Computed values

Formula & System & Theory & Remark & Result \\
\hline
amorphous HfO2 surface bearing 6.7 OH groups per nm² & reaction C4H10O3P* + H* → C4H10 + HO3P* at a full inhibitor layer of butylphosphonic acid (bound by BuPO3H2 + OH* → PC4H10O3* + H2O; 3.3 per nm²), cell footprint 1.19 nm² & transition-state theory on ωB97M-V//r2SCAN+rVV10 & r2SCAN+rVV10 missed its lab check on layers' densities and losses; one patch of a glass that a learned potential made; other bonds change too; the loss may only thin the layer; with estimated vibrations & log10 of the net turnover frequency in s⁻¹ at 150 °C, neglecting competing reactions -32.1; log10 of the net turnover frequency in s⁻¹ at 250 °C, neglecting competing reactions -23.3; log10 of the net turnover frequency in s⁻¹ at 350 °C, neglecting competing reactions -17.3; log10 of the net turnover frequency in s⁻¹ at 450 °C, neglecting competing reactions -13.0 \\
single C atom inserted into amorphous Ta36Si14N50 & in one cell, at the most stable site, with nearby atoms Si 1.94, Si 1.95, Ta 2.12, Ta 2.15, Ta 2.47 Å away & r2SCAN meta-GGA & a learned potential made the glass & Bader charge on C -2.18 e; approximate partial volume of C -5.7 Å³; largest displacement of any host atom (here Si) 0.88 Å \\